Calculated properties

With r2SCAN+U, we obtain for BaVO3 (Pm-3m) a magnetization M of 0.20 μB/atom.

Calculations on hexagonal sodium phosphide with HSEsol yield a magnetization M of 0.00 μB/atom.

With r2SCAN, we obtain for Ho2 Se3 Si1 Th2 (No. 123) (remark: 4f moments left out) a magnetization M of 0.00 μB/atom.

With r2SCAN+U, we obtain for K2 Mn1 O3 (No. 74) a magnetization M of 0.00 μB/atom.

With r2SCAN, we obtain for Be1 Ca2 Pd1 Pt2 (No. 63) a magnetization M of 0.00 μB/atom.

With r2SCAN+rVV10, we obtain for monoclinic chromium(II) sulfide a magnetization M of 0.00 μB/atom.

Calculations on cesium tetrachlorogallate (No. 82) with optB86b-vdW yield a magnetization M of 0.00 μB/atom.

Calculations on F6 Mg1 Pb2 (No. 15) with HSE06 yield a magnetization M of 0.00 μB/atom.

Calculations on MgCo4Zn (F-43m) with r2SCAN yield a magnetization M of 1.11 μB/atom.

With r2SCAN, we obtain for Lu2W3O12 (R32) a magnetization M of 0.00 μB/atom.

Calculations on B1 H6 Ti1 (No. 50) with PBE yield a magnetization M of 0.00 μB/atom.

Calculations on Cs3 F6 La1 (No. 225) with r2SCAN yield a magnetization M of 0.00 μB/atom.

With r2SCAN, we obtain for Al5 Os1 Re3 W1 (No. 99) a magnetization M of 0.00 μB/atom.

With r2SCAN, we obtain for B1 Pb1 Pu3 (No. 221) a magnetization M of 3.14 μB/atom.

With r2SCAN+U+rVV10, we obtain for Mn5 Na4 O10 (No. 12) a magnetization M of 0.00 μB/atom.

Calculations on Ag2 Ba1 Cd2 (No. 139) with PBE yield a magnetization M of 0.00 μB/atom.